Calculated properties

- isolated slab of 6 cation layers cleaved from bulk brookite TiO2 parallel to (001), +2% biaxially strained bare slab, indexed to a 9.2 × 5.4 × 5.1 Å cell: r2SCAN on r2SCAN+rVV10 geometries (remark: not checked against measurements; these methods wrongly put other TiO2 phases below rutile) energy relative to the bulk rutile (P42/mnm) phase without strain 272.1 meV per cation, energy of the equally strained crystal that it was cut from relative to the bulk rutile (P42/mnm) phase without strain -9.4 meV per cation